{"compound": "a-InGaZnO4 (low density, 4.75 g/cc)", "system": "O atom (neighbours Ga at 1.88 Å (which has 4 O), In at 2.14 Å (5 O), In at 2.19 Å (5 O)), quenched structure 4, no defects, broadening of 1 eV, energy axis shifted so the ZnO peak matches experiment", "method": "r²SCAN with a full core hole", "remark": "such values missed their lab check; a learned potential made the glass", "position of the 5th of 5 absorption peaks at the O K edge [eV]": 545.4}